First-principles data

Q: What does LDA give for a bilayer of WSSe (Se-W-S from the bottom) on WSSe (S-W-Se from the bottom) in AbA AbA stacking (under a vertical pressure of 8 GPa, sites lettered from the bottom, anions in capitals) (remark: not checked against measurements)?
A: The relative enthalpy ΔH with respect to AbA BcB stacking is 327.28 meV per unit cell and the interlayer separation measured between the facing planes of atoms is 3.238 angstrom.